Calculated properties

We ran r²SCAN on the (100) surface of WRh (space group Pmma) and found that its work function φ is 4.82 eV.
We ran r2SCAN+rVV10 on monoclinic CuHgPCl (space group C2/m) and found that its volume is 20.6 A^3/atom.